Computed values

Formula & Symmetry & System & Method & Volume [Å³ per atom] \\
\hline
ordered V₂In₀.₅Ga₀.₅ & C2/m, monoclinic & - & PET-OMat-S (machine-learned potential) & 15.2 \\
AgPbTeF & P4/nmm & at 6 GPa & GGA-PBEsol & 20.0 \\
InGa₂Al₃As₆ & P3m1, trigonal & - & r²SCAN & 23.7 \\
NaLi₄NBr₂ & R3̄m, rhombohedral & - & PBEsol+D3(BJ) & 15.7 \\
MgGeN₂ & R3m, rhombohedral & +1% (101̄0) biaxial strain & GGA-PBEsol & 12.1 \\
HfSnS₄ & P3̄m1, trigonal & - & r²SCAN+D3(BJ) & 22.7 \\
Ti2ZrNi4Sb4 & I-42m & - & r²SCAN & 18.9 \\
ordered Ba₀.₅Sr₀.₅PtAs & P3̄m1, trigonal & - & SCAN+rVV10 & 24.2 \\
V₃Ni & Pm3̄n, cubic & - & r²SCAN & 12.5 \\
TiWS2Te2 & P-6m2 & -1% uniaxial strain along [11-20] & rVV10 & 22.8 \\
SnHg₃S₄ & P4̄3m, cubic & - & TM & 27.6 \\
ZrCoGe2 & P4/nmm & - & HSE & 15.8 \\